## non-crystalline Al2O3 with 7.2 surface OH groups per square nanometer, reaction [CH3S]* + MoO2Cl2 → Cl* + [CH3S]MoO2Cl at a full inhibitor layer of methanethiol (bound by MeSH + OH* → CH3S* + H2O; 4.5 per nm²), less one molecule per cell,, 1.11 nm² cell, gas at 10 Pa
transition-state theory on HSE06-D3(BJ)//r²SCAN+rVV10 results
remark: not checked against measurements; one patch of a glass that a learned potential made; the slab has a lower form; with estimated vibrations
Arrhenius Ea of the reaction from the adsorbed state at 400 °C: 1.23 eV
log10 of the rate constant from the adsorbed state in s⁻¹ at 400 °C: 4.5
log10 of the rate constant of the reverse reaction in s⁻¹ at 400 °C: 7.4
400 °C desorption rate constant of the gaseous product, as log10(k/s⁻¹): 12.5
log10 of the reaction probability per impingement at T = 400 °C: -2.4

## gaseous Cu(acac)(SMe2), acac: acetylacetonato
PBE0-D3(BJ) results
permanent dipole moment: 3.21 D
energy of the highest occupied molecular orbital: -5.54 eV
computed E_gap (HOMO-LUMO): 5.01 eV
ZPE: 498.5 kJ mol⁻¹
standard molar entropy at 298 K: 522 J/(mol K)
harmonic wavenumber of the most intense infrared absorption: 1655 cm^-1

## hole-induced peroxide defect (self-trapped holes, net charge +2) in underdense amorphous InGaZnO4 (4.75 g/cm³), on atoms within a few Å of an O site at the top of the valence band, originally bonded to Zn at 1.85 Å, Zn at 1.91 Å, In at 2.08 Å
HSE results
remark: a learned potential made the glass; not checked against measurements, and a related check on crystals missed; a single hole may be bound too weakly; one site in one model; includes a lasting rearrangement of the glass
correlation energy U: -0.27 eV

## Al(CF3)Cl2 → Al(CF3)Cl + Cl (gas phase)
CCSD(T)//ωB97X-D3(BJ) results
remark: not checked against measurements
energy required to break the bond at T = 0 K: 5.01 eV

## Sc on free-standing graphene with a 21.8° tilt GB (5-7 defects)
r²SCAN+rVV10 results
remark: this method missed its lab check
binding energy at the most stable site, relative to the free atom (positive = bound): 2.65 eV
energy of the transition state for crossing the sheet, with the free atom as zero: 3.32 eV
energy at the most stable site relative to bulk Sc: 1.55 eV
ETS for penetration vs. bulk Sc: 7.52 eV
energy of the lowest-energy site referenced to the adatom on the pristine sheet: -1.09 eV
ETS for penetration vs. adatom on the pristine sheet: 4.88 eV

## gaseous VO2, name: vanadium dioxide
ωB97M-V//ωB97X-D3(BJ) results
remark: unsure, as CCSD(T) disagrees; the double hybrid and the other functionals disagree
adiabatic ionization energy (AIE): 8.77 eV

## isolated system of one neutral nitrogen atom and one neutral chromium atom, lowest electronic state found, head-on collision, by centre-of-mass energy
scalar-relativistic r²SCAN results
remark: not checked against measurements
r_min(E = 1 eV): 1.209 Å
r_min(E = 3 eV): 1.162 Å
r_min(E = 10 eV): 1.054 Å
r_min(E = 30 eV): 0.902 Å
r_min(E = 100 eV): 0.713 Å
r_min(E = 300 eV): 0.540 Å

## the gas-phase ion-pair formation e⁻ + InHI → InI⁺ + H⁻ + e⁻
r²SCAN-D4//ωB97X-D3(BJ) results
remark: not checked against measurements
thermochemical threshold at 0 K: 9.04 eV

## Ni-alloyed Ru(0001), with a top-layer Ni fraction of 0.25
RPBE results
remark: the added element's arrangement is assumed
workfunction: 4.7 eV

## Mg-substituted polar orthorhombic ZrO2 with Mg on 3.12% of cation sites and 1.56% of the O sites vacant to compensate it, (001) film at +2% biaxial strain, one quasi-random Zr31MgO63 cell, uniform polarization reversal with oxygen crossing the cation planes, through Pbcm
GGA-PBEsol results
remark: the same calculation in r2SCAN+rVV10 missed its lab check; real films switch at far lower fields
Ec (intrinsic, max. path slope, forward): 13.9 MV/cm
intrinsic coercive field for backward switching, from the steepest slope of the energy path: 13.9 MV/cm

## O_i in bcc W at the asymmetric Σ75 GB (3 -4 0)/(2 -11 10), 52.2°, site ranked 61 of 117 from the most stable by a learned potential, 0.66 solute atoms per nm²
LAK + Landauer transport results
remark: the same calculation in r2SCAN missed its lab check on pure metals' clean boundaries
additional specific resistance due to the solute: -0.052 fΩ m²
specific resistance: 1.95 fΩ m²
mean electron reflectivity seen from the (3 -4 0) grain: 58.2 %
mean electron reflectivity seen from the (2 -11 10) grain: 57.9 %
Landauer–Büttiker conductance per unit area: 0.2972 ×10¹⁵ S/m²

## beta-Si3N4, interstitial titanium
r²SCAN with HSE06 band edges results
remark: a lower state may be missing; less sure for a partly filled d or f shell; a charge may not be stable; an unsure finite-size correction; the carriers may be the host's own; the host's gap may be too narrow
(3+/2+) CTL above the VBM: 0.14 eV
(3+/2+) CTL below the CBM: 5.63 eV